Q: What does r2SCAN give for the I1 stacking fault on (0001) in Ru (P63/mmc) (under 2% compressive biaxial strain in the plane) (remark: not checked against measurements)?
A: The fault energy per unit area is 328 mJ/m².

Q: What does DD-RSH-CAM give for interstitial P in wurtzite AlN (P63mc)?
A: The shortest P–N bond length, q = +5 is 1.65 angstrom, the shortest P–N bond length, q = +3 is 1.71 angstrom, the shortest P–N bond length, q = +1 is 1.72 angstrom, the shortest P–N bond length, q = 0 is 1.64 angstrom and the shortest P–N bond length, q = -1 is 1.71 angstrom.

Q: What does r2SCAN give for an O atom (bonded to 3 Ga; to 2 Ga without the defect; 3.56 Å from the defect) at interstitial H (charge -1; as a hydroxyl; nearest metals Ga at 2.4 Å, Ga at 2.4 Å, Ga at 2.8 Å, Ga at 3.0 Å and Ga at 3.3 Å) in amorphous Ga2O3 (remark: not checked against measurements; a learned potential made the glass; metals trap two of the electrons, and in HSE06 such forms are almost never as stable as charge +1; includes a lasting rearrangement of the glass; without the cell's charged background, about 0.2 eV higher per unit of positive charge; with the core hole its sign may differ)?
A: The initial-state ΔBE(O 1s) vs. the O mean in the defect-free film is -0.32 eV and the initial-state contribution to the O 1s binding energy shift, referenced to the same atom with no defect present is 0.20 eV.

Task: estimate the B2GP-PLYP-D3(BJ)//ωB97X-D3(BJ) result for the gas-phase ion-pair formation e⁻ + AlH(NMe2)2 → AlH(NMe2)⁺ + NMe2⁻ + e⁻ (remark: not checked against measurements).
Answer: thermodynamic threshold energy at 0 K 10.05 eV

Task: estimate the r2SCAN result for an O atom (bonded to 1 In and 2 Ga; 3.47 Å from the defect) at interstitial H (charge +1; as a hydroxyl; nearest metals Ga at 2.6 Å, In at 2.8 Å, Ga at 2.9 Å, Zn at 3.0 Å and Zn at 3.4 Å) in a-InGaZnO$_4$ (low density, 4.75 g/cc) (remark: not checked against measurements; a learned potential made the glass; without the cell's charged background, about 0.2 eV higher per unit of positive charge; with the core hole its sign may differ).
Answer: initial-state ΔBE(O 1s) vs. the O mean in the defect-free film 0.19 eV and initial-state contribution to the O 1s binding energy shift, referenced to the same atom with no defect present 0.07 eV

Q: What does PBEsol give for polar orthorhombic (Pca21) ZrO2 with Er on 18.8% of the cation sites and compensating vacancies on 4.69% of the O sites (stress-free, one quasi-random Zr26Er6O61 cell) (remark: not checked against measurements; the polar phase is strongly distorted; a more distorted form of the stress-free polar phase is lower; 4f levels left out)?
A: The computed band gap E$_g$ (counting any defect levels) is 3.5 eV.

Q: What does optB88-vdW//r2SCAN+rVV10 give for the reaction HfCl4 → HfCl3* + Cl* at a full inhibitor layer of butanal (bound by butanal → C4H7O* + ½ H2; 5.9 per nm²) on clean (110) facet of Mo (supercell area of 1.54 nm²) (remark: not checked against measurements; includes a rearrangement of the surface; the top may be a constrained point on the way into the layer)?
A: The energy of the transition state with respect to the separated reactants is 0.38 eV and the ΔE‡ shift of the TS level by the inhibitor (inhibited − uninhibited, best site on each) is 3.14 eV.

Q: What does r2SCAN give for a Cd substitutional on Zr (CdZr) in monoclinic zirconium dioxide (charge -2, atom: Zr with 7 O at 1.96 to 2.31 Å, 3.9 Å from the defect)?
A: The net Bader charge on Zr in the ground state is 2.63 e and the defect-induced change in the Bader charge on zirconium is -0.03 e.

Task: estimate the r2SCAN+rVV10 result for Ag on Sn's site in free-standing monolayer 1T-SnS2.
Answer: stable defect charge q (E$_F$ = midgap) 0.00 e

Q: What does r2SCAN+rVV10 give for the reaction O-H* + Ru(EtCp)2 → O-Ru(EtCp)* + EtCpH (Ru(EtCp)2 = bis(ethylcyclopentadienyl)ruthenium) at a full inhibitor layer of bis(dimethylamino)dimethylsilane (bound by SiMe2(NMe2)2 + H* → SiC4H12N* + C2H7N; 1.7 per nm²) on a-HfO$_2$ with an OH site density of 6.7 sites/nm² (supercell area of 1.19 nm²) (remark: a surface atom is drawn up, over an unknown barrier; an unconfirmed saddle; one patch of a glass that a learned potential made)?
A: The H–C distance of the forming or breaking bond in the activated complex is 1.27 angstrom, the Ru–O distance of the forming or breaking bond in the activated complex is 2.10 angstrom, the O–H distance of the forming or breaking bond in the activated complex is 1.35 angstrom, the shortest reacting Ru–C bond distance in the transition-state structure, of 5 is 2.18 angstrom and the reacting Ru-C distance at the transition state, longest of 5 is 2.97 angstrom.

Task: estimate the ωB97X-D3(BJ) result for gaseous Ir(NMe2)2 (name: bis(dimethylamido)iridium).
Answer: zero-point energy 4.503 eV

Q: What does HSE06 give for a Ta substitutional on Al (TaAl) in ordered Sc$_{0.125}$Al$_{0.875}$N (#8) (ordered compound, not a random alloy, Wyckoff site 2a, 4 × N at d$_{avg}$ = 1.91 Å) (remark: spin-orbit coupling matters here, and is left out; less sure for a partly filled d or f shell; a charge may not be stable; the host's gap may be too narrow)?
A: The transition level ε(−/2−) measured from the VBM is 5.33 eV and the transition level ε(−/2−) measured down from the CBM is 0.04 eV.

Task: estimate the HSE06 result for the Al–N complex (AlHf–NO) in ordered Hf$_{0.5}$Zr$_{0.5}$O$_2$ (#7) (atomically ordered alloy, global-minimum geometry for each charge state q) (remark: the pair may not be bound; not checked against measurements).
Answer: lowest principal value of the elastic dipole tensor for q = -2, E$_F$ = E$_{VBM}$ (positive = expansive) -4.6 eV, intermediate principal double-force moment of the defect (elastic dipole, positive = expansive), charge -2, Fermi level at the top of the valence band -1.5 eV and P$_{max}$(q = -2, E$_F$ = E$_{VBM}$), largest eigenvalue of the elastic dipole tensor (positive = expansion) 8.0 eV

Q: What does one-shot HSE06 on r2SCAN+rVV10 orbitals and geometries give for a free-standing (101) film of 6 cation layers cut from tetragonal (P42/nmc) Hf0.5Zr0.5O2 (indexed on a 3.6 × 3.6 × 5.2 Å cell, Hf and Zr in alternate planes, bare, doped with 1 Sr for Hf and 1 O vacancy per 45 Å² cell, dopants in the middle layers) (remark: not checked against measurements; the doped film is only metastable)?
A: The solution energy relative to rock-salt SrO and monoclinic HfO$_2$ is 1.153 eV per Sr.

Task: estimate the PBE0-D3(BJ)//ωB97X-D3(BJ) result for the gas-phase dissociative electron attachment e⁻ + InMe3(OMe2) → InMe2(OMe2) + CH3⁻ (remark: not checked against measurements).
Answer: thermodynamic threshold energy at 0 K 2.78 eV

Task: estimate the transition-state theory on optB88-vdW//r2SCAN+rVV10 result for 1,2-ethanedithiol adsorbed on clean (111) facet of Cu (supercell area of 0.88 nm²) (remark: not checked against measurements).
Answer: Arrhenius activation energy E$_a$,des for desorption of the intact molecule, T = 250 °C 0.87 eV, decadic logarithm of the molecular desorption rate constant in s⁻¹ at 150 °C 6.8, decadic logarithm of the molecular desorption rate constant in s⁻¹ at 250 °C 8.8, decadic logarithm of the molecular desorption rate constant in s⁻¹ at 350 °C 10.1 and decadic logarithm of the molecular desorption rate constant in s⁻¹ at 450 °C 11.0

Q: What does HSE06 on r2SCAN geometries give for an In atom (bonded to 5 O; to 6 O without the defect; 3.97 Å from the defect) (the lower in coupling of 2 such) at an O vacancy (charge +2; the missing O was bonded to 2 In and 2 Ga; nearest metals Ga at 2.2 Å, In at 2.3 Å, In at 2.5 Å, Ga at 2.8 Å and Zn at 3.3 Å) in amorphous In-Ga-Zn oxide (In:Ga:Zn = 4:1:1) (remark: such values missed their lab check, which had only other elements; a learned potential made the glass; includes a lasting rearrangement of the glass)?
A: The quadrupole coupling constant C_Q of ¹¹⁵In is -254 MHz.

Task: estimate the RPBE-D3//r2SCAN+rVV10 result for SiH2I2 adsorbed on hydroxylated α-Al2O3(0001), with 15.3 bridging OH per nm² (coverage 0.73 per nm², intact) (remark: not checked against measurements).
Answer: ΔE$_{ads}$ (negative means binding) -0.70 eV

Q: What does RPBE//rev-vdW-DF2 give for the elementary step CH$_4$* → CH$_3$* + H* on I-covered Ir(111) with 5.8 preadsorbed I atoms per nm² (A = 1.03 nm²) (remark: not checked against measurements)?
A: The Δ$_r$E for separately adsorbed species is 0.56 eV.

Task: estimate the r2SCAN-D4//PBE0-D3(BJ) result for gaseous MoHI3.
Answer: ΔE(BS singlet − triplet) 36.8 kJ mol⁻¹

Task: estimate the rev-vdW-DF2 on r2SCAN+rVV10 geometries result for one triplet O2 molecule in amorphous SiO2 of ordinary density, built by bond switching (at one cell's bottleneck, in a ring of 7 Si and 7 O atoms, centred 2.44 Å from the nearest atom of the undisturbed glass, closest contact O to O 2.51 Å) (remark: the same calculation in r2SCAN+rVV10 missed its lab check on average over such films; the glass is a bond-switching model; the search can miss sites where the gas takes an electron or reacts).
Answer: gas permeation barrier, taken as the maximum insertion energy along the easiest path through the glass with respect to the free gas 0.38 eV and bottleneck energy of the easiest diffusion path through the glass, relative to the most stable site 0.63 eV

Q: What does HSE06 give for substitutional W on the Zr site in freestanding 1T-ZrS$_2$ monolayer?
A: The most positive thermodynamically stable charge is 2 e and the smallest stable q (signed) is -1 e.

Task: estimate the PBEsol result for polar orthorhombic (Pca21) HfO2 with Al on 6.25% of the cation sites, Ti on 3.12% of the cation sites and compensating vacancies on 1.56% of the O sites (stress-free, one quasi-random Hf29Al2TiO63 cell) (remark: not checked against measurements).
Answer: computed band gap E$_g$ (counting any defect levels) 3.3 eV

Task: estimate the transition-state theory on HSE06-D3(BJ)//r2SCAN+rVV10 result for the reaction O-H* + Ru(EtCp)2 → O-Ru(EtCp)* + EtCpH (Ru(EtCp)2 = bis(ethylcyclopentadienyl)ruthenium) on a-Ta$_2$O$_5$ with an OH site density of 4.7 sites/nm² (supercell area 1.27 nm², p$_{gas}$ = 10 Pa) (remark: r2SCAN+rVV10 missed its lab check on sticking probabilities; one patch of a glass that a learned potential made; the slab has a lower form).
Answer: common logarithm of the net per-site reaction rate in s⁻¹ at 150 °C, competition from other reactions ignored -9.5, common logarithm of the net per-site reaction rate in s⁻¹ at 250 °C, competition from other reactions ignored -4.9, common logarithm of the net per-site reaction rate in s⁻¹ at 350 °C, competition from other reactions ignored -3.6 and common logarithm of the net per-site reaction rate in s⁻¹ at 450 °C, competition from other reactions ignored -3.4